Task: estimate the AMSET in r2SCAN with spin-orbit coupling result for YHTe (P-6m2) (temperature: 300, carriers: holes, doping: 19).
Answer: mobility of holes at 300 K by AMSET 350 cm²/(V s), Seebeck coefficient with 10¹⁹ holes per cm³ at 300 K by AMSET 150 μV/K and peak power factor with holes at 300 K by AMSET 9.4 μW/(cm K²)

Task: estimate the DFT (r2SCAN) result for Lu₄Nb₃O₁₂(AsO₄) (C2).
Answer: density 7.70 g/cm³, energy above competing phases 4 meV/atom and cohesive energy 6.75 eV/atom

Task: estimate the DFT (r2SCAN) result for perovskite CaPdH3 (Pm-3m).
Answer: theoretical band gap 0.00 eV

Task: estimate the hybrid DFT (HSE06) result for PdGeS₃ (C2/m).
Answer: theoretical least direct gap 2.42 eV

Q: What does vdW-DF3-opt2 give for YOBr (R-3m)?
A: The volume is 20.8 Å³/atom.

Task: estimate the DFT (r2SCAN) result for K2TeS2 (Cmc21).
Answer: formation energy -0.97 eV/atom

Task: estimate the DD-r2SCANH result for K₂NiH₆ (Fm-3m).
Answer: excess of the least direct gap over the band gap by DD-r2SCANH 0.08 eV

Task: estimate the DFT (r2SCAN) result for KTeOF₃ (P4₂/n).
Answer: net magnetic moment 0.00 μB/atom

Task: estimate the r2SCAN with spin-orbit coupling result for K₂HfS₂F₂ (C2/m).
Answer: band gap with spin-orbit coupling in r2SCAN 2.31 eV

Task: estimate the DFT (r2SCAN) result for CaY2Se4 (I-42d).
Answer: net magnetic moment 0.00 μB/atom

Task: estimate the DFT (r2SCAN) result for ScGa₂Al₃ (P4/mmm).
Answer: volume 16.7 Å³/atom

Q: What does DFT (r2SCAN) give for CaTh₂N₂Se₂ (R-3m) (temperature: 300)?
A: The lattice thermal conductivity in its best direction at 300 K by the Boltzmann equation in r2SCAN is 12.33 W/(m K), the mean lattice thermal conductivity with one isotope of each element at 300 K by the Boltzmann equation in r2SCAN is 10.64 W/(m K), the share of the heat-carrying phonons' scattering that is by four-phonon collisions at 300 K by the Boltzmann equation in r2SCAN is 6 % and the free path beyond which half of the heat is carried at 300 K by the Boltzmann equation in r2SCAN is 41.0 nm.